Relaxed structures from a DFT study of the aqueous cleavage of the Ge-Ge bond of Ge(OH)3-GeH3 (a cluster model of germanium) by F⁻ with NH4⁺; 3 further explicit waters, its parts already together

They can include metastable forms and fragments. Learned potentials proposed many of the starting structures.

The reactants' complex (1 F, 2 Ge, 16 H, 1 N and 6 O atoms, singlet), relaxed in B3LYP-D4 in a continuum of water:
26
pbc="F F F"
O 1.99 0.383 0.012
Ge 0.693 1.38 -0.697
O 0.179 2.433 0.699
O -0.737 0.34 -1.091
Ge 1.444 2.547 -2.693
F 1.39 -1.03 2.091
N -0.305 -2.625 0.874
O -2.194 -0.454 1.117
O -0.436 0.706 2.815
O 0.082 -2.135 -1.938
H 1.732 -0.152 0.821
H -0.532 3.047 0.453
H -1.284 0.095 -0.301
H 1.67 1.505 -3.797
H 2.75 3.281 -2.356
H 0.347 3.542 -3.098
H -0.342 -3.583 1.232
H 0.435 -2.056 1.384
H -0.108 -2.629 -0.148
H -1.211 -2.152 1.02
H -1.667 -0.006 1.833
H -3.109 -0.158 1.227
H 0.278 0.038 2.628
H -0.236 1.429 2.181
H -0.246 -1.221 -1.746
H -0.585 -2.527 -2.522

The products' complex (1 F, 2 Ge, 16 H, 1 N and 6 O atoms, singlet), relaxed in B3LYP-D4 in a continuum of water:
26
pbc="F F F"
O 1.803 -0.124 -1.609
Ge 0.318 -1.087 -1.446
O -0.397 -1.231 0.105
O -0.679 -0.533 -2.802
Ge -0.318 2.511 0.499
F 0.842 -2.725 -1.97
N 1.107 -0.666 2.199
O -3.331 -0.42 -2.216
O -2.885 -0.485 0.459
O 3.454 -0.067 0.634
H 1.183 -1.462 2.84
H -0.411 4.048 0.547
H -1.652 -0.535 -2.598
H 1.134 2.081 0.761
H -0.768 2.012 -0.882
H -1.23 1.916 1.586
H 0.732 0.14 2.708
H -1.92 -0.756 0.341
H 0.467 -0.909 1.358
H 2.043 -0.429 1.821
H -3.814 -1.226 -2.453
H -3.271 -0.436 -1.224
H 2.376 -0.145 -0.807
H -2.845 0.413 0.822
H 3.867 0.807 0.723
H 4.195 -0.693 0.607

An intermediate (1 F, 2 Ge, 16 H, 1 N and 6 O atoms, singlet), relaxed in B3LYP-D4 in a continuum of water:
26
pbc="F F F"
O 0.731 -1.274 -0.495
Ge -0.76 -0.331 -0.983
O -1.027 1.195 0.003
O -1.781 -1.367 0.251
Ge -1.972 -0.736 -3.057
F 0.518 0.77 -2.059
N 0.372 0.829 2.428
O 2.428 2.245 -0.974
O 2.665 0.159 0.873
O -0.995 -1.621 2.802
H 0.464 -2.009 0.08
H -0.613 1.942 -0.458
H -2.732 -1.202 0.159
H -2.35 0.614 -3.693
H -1.059 -1.513 -4.022
H -3.249 -1.555 -2.789
H -0.039 -0.071 2.763
H -1.306 -1.573 1.854
H 0.396 1.524 3.179
H -0.216 1.151 1.628
H 2.732 0.95 0.291
H 1.731 1.717 -1.439
H 1.328 0.652 2.048
H 2.04 -0.422 0.376
H -0.45 -2.421 2.85
H 3.144 2.345 -1.619

An intermediate (1 F, 2 Ge, 16 H, 1 N and 6 O atoms, singlet), relaxed in B3LYP-D4 in a continuum of water:
26
pbc="F F F"
O -2.336 -1.548 -1.064
Ge -1.33 -0.446 -1.997
O 0.385 -0.876 -2.051
O -1.614 1.268 -1.705
Ge 1.435 -2.072 0.833
F -1.876 -0.658 -3.655
N 1.517 1.654 0.747
O 1.993 1.388 -2.02
O -1.953 -0.991 1.576
O -1.312 1.602 0.969
H -2.252 -1.386 -0.087
H 0.696 -1.318 -1.191
H -1.536 1.482 -0.737
H 2.34 -3.312 1.264
H 0.339 -2.321 1.986
H 2.254 -1 1.704
H 1.866 0.788 1.186
H -2.619 -1.233 2.239
H 1.964 2.465 1.186
H 0.482 1.703 0.878
H 2.906 1.144 -2.237
H 1.472 0.558 -2.13
H 1.744 1.625 -0.276
H -1.143 -1.491 1.815
H -1.827 2.258 1.463
H -1.595 0.716 1.304
